Simulation summary

When rhombohedral TaTiC2(11-20) surface [R-3m] (6.2 Å thick film) is calculated with PET-OMat-S (machine-learned potential), the γ_surf is 3.25 J m⁻².
When cubic Ru(001) surface [Fm-3m] (13.2 Å thick film) is calculated with PET-OMat-S (machine-learned potential), the γ_surf is 2.97 J m⁻².
We ran EAM (force field) on tetragonal Co4Fe(110) surface [I4/mmm] (6.9 Å thick film) and found that its γ_surf is 2.00 J m⁻².
When orthorhombic WTa(010) surface [Cmmm] (13.8 Å thick film) is calculated with EAM (force field), the γ_surf is 2.26 J m⁻².